Computed values

crystal & space group & functional & result \\
\hline
hexagonal CuMgP & P63mc & r2SCAN & basal-plane hole effective mass 0.41 m₀; hole eff. mass (c direction) 1.0 m₀ \\
Hf3MnCo8 & R3m & r2SCAN & occupation n_5d per Hf atom 3.2; DOS-weighted average of E − EF over occupied Hf 5d states -2.80 eV; occupation n_3d per Mn atom 5.6; DOS-weighted average of E − EF over occupied Mn 3d states -2.82 eV; occupation n_3d per Co atom 7.8; DOS-weighted average of E − EF over occupied Co 3d states -2.55 eV \\
CsIn5Br6 & C2/m & r2SCAN+rVV10 shifted to the HSE06 gap & computed offset of the absorption onset above the band gap 0.26 eV; threshold energy for direct absorption of 10 per micrometer 3.04 eV; direct absorption coefficient at 589 nm 0.00 per μm; theoretical maximum power conversion efficiency of a 0.5 μm thick solar cell from direct absorption 13.5 % \\
Na2LiCe3S6 & C2/m & r2SCAN & net spin moment 0.25 μB/atom \\
orthorhombic Pd2Sn4Y & Pnma & r2SCAN & density of states at the Fermi level 0.35 per eV per atom \\
orthorhombic Mn3Sn2 & Pnma & r2SCAN & fractional change in magnetic moment per fractional change in volume 0.67; bulk modulus (K) 66.6 GPa \\
orthorhombic Au2Ge4La3Zn2 & Immm & r2SCAN & Fermi-level DOS projected onto La 5d orbitals (per eV per La atom) 0.83; Fermi-level DOS projected onto La 4f orbitals (per eV per La atom) 0.078; Fermi-level DOS projected onto Au 5d orbitals (per eV per Au atom) 0.085; Fermi-level DOS projected onto Zn 3d orbitals (per eV per Zn atom) 0.012; Fermi-level DOS projected onto Ge 4s orbitals (per eV per Ge atom) 0.009; Fermi-level DOS projected onto Ge 4p orbitals (per eV per Ge atom) 0.20 \\
BaV13O18 & P1 & r2SCAN+U & m*_DOS (electrons) 11 m₀; Nc at room temperature 9.4e+20 cm⁻³; splitting between the lowest CB and the next like-spin CB 0.12 eV; valence-band hole effective mass 30 m₀; valence-band density-of-states effective mass 12 m₀; valence-band effective DOS at room temperature 1e+21 cm⁻³ \\